[r²SCAN] Cu1 Hf2 Rh1 (P4/mmm): CIELAB lightness = 76, CIELAB a* = 4, CIELAB yellow-blue coordinate b* = 11, metric chroma C*ab = 12
[r²SCAN] Ru1 Y1 Zn1 (Imma): CIELAB lightness = 81, CIELAB a* = 1, CIELAB yellow-blue coordinate b* = 4, metric chroma C*ab = 4
[r²SCAN] Au2 Cu6 Ga1 (C2/m): CIELAB lightness = 86, CIELAB a* = 1, CIELAB yellow-blue coordinate b* = 6, metric chroma C*ab = 7
[r²SCAN] Cu11 Sb3 (Amm2): CIELAB lightness = 83, CIELAB a* = 0.00, CIELAB yellow-blue coordinate b* = 3, metric chroma C*ab = 3
[r²SCAN] Ag1 Au1 S3 Te1 (P2₁/m): CIELAB lightness = 66, CIELAB a* = 0.00, CIELAB yellow-blue coordinate b* = -2, metric chroma C*ab = 3
[r²SCAN] Ga4 Pt1 Rh3 Sr2 (P-4m2): CIELAB lightness = 81, CIELAB a* = 3, CIELAB yellow-blue coordinate b* = 5, metric chroma C*ab = 6
[r²SCAN] Al5 Mg1 Ni1 (P4/mmm): CIELAB lightness = 88, CIELAB a* = -2, CIELAB yellow-blue coordinate b* = 4, metric chroma C*ab = 5
[r²SCAN] Ta3Al2N (P4132): CIELAB lightness = 78, CIELAB a* = -1, CIELAB yellow-blue coordinate b* = 6, metric chroma C*ab = 7
[r²SCAN] Ir3 Rh1 Y4 (P4/mmm): CIELAB lightness = 78, CIELAB a* = 5, CIELAB yellow-blue coordinate b* = 26, metric chroma C*ab = 27
[r²SCAN] Ge6 Ho2 Pd1 (Amm2): CIELAB lightness = 82, CIELAB a* = 0.00, CIELAB yellow-blue coordinate b* = 3, metric chroma C*ab = 3
[r²SCAN] Co1 Ir1 Mn1 Nb1 (Pmmm): CIELAB lightness = 78, CIELAB a* = 1, CIELAB yellow-blue coordinate b* = -4, metric chroma C*ab = 4
[r²SCAN] Pt1 Sn2 Y1 (P4/nmm): CIELAB lightness = 77, CIELAB a* = 0.00, CIELAB yellow-blue coordinate b* = 3, metric chroma C*ab = 3
[r²SCAN+rVV10] Y4TeSe3 (P63/mmc): CIELAB lightness = 79, CIELAB a* = 6, CIELAB yellow-blue coordinate b* = 46, metric chroma C*ab = 46
[r²SCAN+rVV10] O8 Tc2 Yb1 (P-3m1): CIELAB lightness = 44, CIELAB a* = -1, CIELAB yellow-blue coordinate b* = -9, metric chroma C*ab = 9
[r²SCAN] Al3 Mo1 Zr2 (R-3m): CIELAB lightness = 77, CIELAB a* = 4, CIELAB yellow-blue coordinate b* = 0.00, metric chroma C*ab = 4
[r²SCAN] Y2ScAl (P4/mmm): CIELAB lightness = 79, CIELAB a* = -1, CIELAB yellow-blue coordinate b* = 8, metric chroma C*ab = 8
[r²SCAN] Ag1 Ga4 Sn1 (C2/m): CIELAB lightness = 91, CIELAB a* = 1, CIELAB yellow-blue coordinate b* = 0.00, metric chroma C*ab = 1
[r²SCAN] Ca2 Ga7 Rh1 (P-4m2): CIELAB lightness = 82, CIELAB a* = 1, CIELAB yellow-blue coordinate b* = -1, metric chroma C*ab = 1
[r²SCAN] Nb3 Ta8 (C2/m): CIELAB lightness = 71, CIELAB a* = 7, CIELAB yellow-blue coordinate b* = -4, metric chroma C*ab = 8
[r²SCAN] Rh3 Ru1 Si4 Y2 (P-4m2): CIELAB lightness = 77, CIELAB a* = -1, CIELAB yellow-blue coordinate b* = 9, metric chroma C*ab = 9
[r²SCAN] Ag2 B1 Ba1 S4 (I-42m): CIELAB lightness = 39, CIELAB a* = 1, CIELAB yellow-blue coordinate b* = -16, metric chroma C*ab = 16
[r²SCAN] Al9 Ir2 Y1 (I4₁/amd): CIELAB lightness = 81, CIELAB a* = -1, CIELAB yellow-blue coordinate b* = 2, metric chroma C*ab = 3
[r²SCAN] Cu1 Ga1 Rh1 Zn1 (Pmmm): CIELAB lightness = 69, CIELAB a* = 14, CIELAB yellow-blue coordinate b* = -1, metric chroma C*ab = 14
[r²SCAN] Ca2MgIn6 (P6/mmm): CIELAB lightness = 88, CIELAB a* = 1, CIELAB yellow-blue coordinate b* = 3, metric chroma C*ab = 3